Computed values

transition-state theory on rev-vdW-DF2//r2SCAN+rVV10 run on clean TiN(100) surface, reaction [C4H9S]* + InMe3 → Me* + [C4H9S]InMe2 (InMe3 = trimethylindium) at a full inhibitor layer of butanethiol (bound by BuSH → C4H9S* + ½ H2; 5.6 per nm²), less one molecule per cell,, in-plane cell area 1.78 nm², pressure of the gas 10 Pa (remark: not checked against measurements; from a constrained structure, not a true saddle; in the adsorbed product the ligand only bridges to the surface; its electronic state is in doubt; the products lie above the transition state; the reference layer relaxed to a lower form; the separated products may be too high; the top may be a constrained point on the way into the layer; with estimated vibrations) finished: log10 of the net rate per site in s⁻¹, ignoring competing reactions (150 °C) = -8.6, log10 of the net rate per site in s⁻¹, ignoring competing reactions (250 °C) = -5.8, log10 of the net rate per site in s⁻¹, ignoring competing reactions (350 °C) = -4.1
transition-state theory on rev-vdW-DF2//r2SCAN+rVV10 run on clean Ru(0001), reaction [C4H9S]* + SiH2(NEt2)2 → NEt2* + [C4H9S]SiH2(NEt2) (SiH2(NEt2)2 = bis(diethylamino)silane) at a full inhibitor layer of butanethiol (bound by BuSH → C4H9S* + ½ H2; 5.7 per nm²), less one molecule per cell,, in-plane cell area 1.57 nm², pressure of the gas 10 Pa (remark: not checked against measurements; from a constrained structure, not a true saddle; with estimated vibrations) finished: log10 of the rate constant of the reaction from the adsorbed state in s⁻¹ (250 °C) = -22.2
transition-state theory on r2SCAN+rVV10 run on amorphous HfO2 with 6.7×10¹⁴ OH/cm², reaction C8H17S* + H2O → OctSH + OH* at a full inhibitor layer of 1-octanethiol (bound by OctSH + OH* → C8H17S* + H2O; 4.2 per nm²), in-plane cell area 1.19 nm², pressure of the gas 10 Pa (remark: this method missed its lab check on layers' densities and losses; one patch of a glass that a learned potential made; the loss may only thin the layer) finished: log10 of the net rate per site in s⁻¹, ignoring competing reactions (150 °C) = 1.2, log10 of the net rate per site in s⁻¹, ignoring competing reactions (250 °C) = 3.6, log10 of the net rate per site in s⁻¹, ignoring competing reactions (350 °C) = 3.2, log10 of the net rate per site in s⁻¹, ignoring competing reactions (450 °C) = 2.9
r2SCAN+rVV10 run on OH-terminated a-MoO3 (4.1 OH/nm²) as a model for molybdenum native oxide, reaction C2H3O2* + H2O → AcOH + OH* at a full inhibitor layer of acetic acid (bound by AcOH + OH* → C2H3O2* + H2O; 4.1 per nm²), lateral cell area: 1.46 nm² (remark: this method missed its lab check on layers' densities and losses; one patch of a glass that a learned potential made) finished: reaction energy (from the separated reactants to the separated products) = -0.29 eV
HSE06-D3(BJ)//r2SCAN+rVV10 run on amorphous WO3 with 4.1 OH per nm² (a model of tungsten's native oxide), carrying the product of O-H* + MoOCl4 → O-MoOCl3* + HCl, reaction MoOCl3* + H2 → MoHCl3(OH)*, 1.46 nm² cell (remark: not checked against measurements; one patch of a glass that a learned potential made; the precursor's own reaction is doubtful) finished: transition-state energy (relative to the separated reactants) = 2.09 eV, reaction energy (from the separated reactants to the adsorbed products) = 0.41 eV
transition-state theory on rev-vdW-DF2//r2SCAN+rVV10 run on bare W(110), reaction Hf(NMe2)4 → Hf(NMe2)3* + NMe2* (Hf(NMe2)4 = tetrakis(dimethylamido)hafnium) at a full inhibitor layer of acetone (bound by acetone → C3H5O* + ½ H2; 4.7 per nm²), 1.48 nm² cell, gas at 10 Pa (remark: not checked against measurements; a structure isn't fully relaxed; from a constrained structure, not a true saddle; the final products' energy is unknown; with estimated vibrations) finished: log10 of the net rate per site in s⁻¹, ignoring competing reactions (150 °C) = -41.9, log10 of the net rate per site in s⁻¹, ignoring competing reactions (250 °C) = -35.2, log10 of the net rate per site in s⁻¹, ignoring competing reactions (350 °C) = -30.7
r2SCAN+rVV10 run on Si(100)-(2×1), with one NH2 and one H on each dimer, and every NH2 on the same side of the row, bis(ethylcyclopentadienyl)ruthenium adsorbed on a full inhibitor layer of butanethiol (bound by BuSH + NH2* → C4H9S* + NH3; 3.4 per nm²), less one molecule per cell,, 1.18 nm² cell (remark: not checked against measurements; crowded by its periodic images) finished: molecular adsorption energy (negative if bound) = -1.09 eV
transition-state theory on ωB97M-V//r2SCAN+rVV10 run on hydroxylated monoclinic ZrO2(-111), with 4.5 bridging OH per nm², carrying the product of Ru(C6H6)(chd) → Ru(C6H6)* + chd, H2 adsorbed, 1.33 nm² cell, gas at 10 Pa (remark: not checked against measurements) finished: log10 of the equilibrium fractional coverage by the intact molecule, ignoring reactions (250 °C) = -7.9
transition-state theory on optB88-vdW//r2SCAN+rVV10 run on amorphous SiO2 with 4.1×10¹⁴ OH/cm², MoO2Cl2 adsorbed on a full inhibitor layer of phenol (bound by phenol + OH* → C6H5O* + H2O; 4.1 per nm²), less one molecule per cell,, in-plane cell area 1.45 nm², pressure of the gas 10 Pa (remark: not checked against measurements; one patch of a glass that a learned potential made; the slab has a lower form; with estimated vibrations) finished: log10 of the equilibrium fractional coverage by the intact molecule, ignoring reactions (400 °C) = -8.4
transition-state theory on rev-vdW-DF2//r2SCAN+rVV10 run on bare Mo(110), reaction Al(iBu)3 → C12H26Al* + H* (by C-H scission; Al(iBu)3 = triisobutylaluminium) at a full inhibitor layer of aniline (bound by aniline → C6H6N* + ½ H2; 2.6 per nm²), 1.54 nm² cell, gas at 10 Pa (remark: not checked against measurements; from a constrained structure, not a true saddle; with estimated vibrations) finished: log10 of the rate constant of the reaction from the adsorbed state in s⁻¹ (250 °C) = -16.6
transition-state theory on rev-vdW-DF2//r2SCAN+rVV10 run on amorphous Si3N4 with 4.3 NH2 and 4.3 NH per nm², bis(1-dimethylamino-2-propoxo)copper adsorbed, 2.33 nm² cell (remark: not checked against measurements; one patch of a glass that a learned potential made; the slab has a lower form) finished: Arrhenius activation energy of molecular desorption (250 °C) = 1.05 eV, log10 of the rate constant of molecular desorption in s⁻¹ (150 °C) = 6.0, log10 of the rate constant of molecular desorption in s⁻¹ (250 °C) = 8.4, log10 of the rate constant of molecular desorption in s⁻¹ (350 °C) = 10.0, log10 of the rate constant of molecular desorption in s⁻¹ (450 °C) = 11.2
transition-state theory on rev-vdW-DF2//r2SCAN+rVV10 run on amorphous Ta2O5 surface of 4.7 OH/nm² carrying the O-MoOCl3* product of the MoOCl4 step O-H* + MoOCl4 → O-MoOCl3* + HCl, reaction MoOCl3* + H2 → MoHCl3(OH)*, in-plane cell area 1.27 nm², pressure of the gas 10 Pa (remark: not checked against measurements; one patch of a glass that a learned potential made; the precursor's own reaction is doubtful; the slab has a lower form; with estimated vibrations) finished: log10 of the rate constant of the reaction from the adsorbed state in s⁻¹ (250 °C) = -7.4
r2SCAN+rVV10 run on unpassivated (111)-oriented CoSi2 with a terminal Si-Co-Si trilayer, Mo(CO)6 adsorbed, lateral cell area: 1.10 nm² (remark: not checked against measurements; a lower, reacted state exists; includes a rearrangement of the surface; the adsorbed molecule has a nearly broken bond) finished: molecular adsorption energy (negative if bound) = -0.99 eV
transition-state theory on rev-vdW-DF2//r2SCAN+rVV10 run on clean Pt(111), tricarbonyl(trimethylenemethane)ruthenium adsorbed on a full inhibitor layer of butanal (bound by butanal → C4H7O* + ½ H2; 5.4 per nm²), in-plane cell area 1.67 nm², pressure of the gas 10 Pa (remark: not checked against measurements; the reference layer relaxed to a lower form; with estimated vibrations) finished: log10 of the equilibrium fractional coverage by the intact molecule, ignoring reactions (250 °C) = -11.2
transition-state theory on r2SCAN+rVV10 run on clean Cu(111), reaction RuO4 → RuO4* (between the inhibitors) at a full inhibitor layer of thiophene (bound by thiophene → C4H3S* + ½ H2; 4.7 per nm²), in-plane cell area 1.48 nm², pressure of the gas 10 Pa (remark: not checked against measurements; from a constrained structure, not a true saddle; the adsorbed precursor is ionized, so this holds only at about one per cell; the inhibitors move aside, over an unknown barrier; the top may be a constrained point on the way into the layer; with estimated vibrations) finished: log10 of the net rate per site in s⁻¹, ignoring competing reactions (150 °C) = 4.3, log10 of the net rate per site in s⁻¹, ignoring competing reactions (250 °C) = 4.2, log10 of the net rate per site in s⁻¹, ignoring competing reactions (350 °C) = 4.2
transition-state theory on optB88-vdW//r2SCAN+rVV10 run on (0001)-oriented 4H-SiC whose topmost Si atoms each carry one chemisorbed H, reaction Si-H* + RuO4 → Si-(RuO4·H)*, in-plane cell area 0.98 nm², pressure of the gas 10 Pa (remark: r2SCAN+rVV10 missed its lab check on sticking probabilities; on the hexagonally stacked one of this polytype's two terraces; with estimated vibrations) finished: Arrhenius activation energy of the reaction from the adsorbed state (250 °C) = 0.43 eV, log10 of the rate constant of the reaction from the adsorbed state in s⁻¹ (250 °C) = 7.9, log10 of the reverse rate constant in s⁻¹ (250 °C) = -12.4, log10 of the reaction probability per collision (250 °C) = -4.8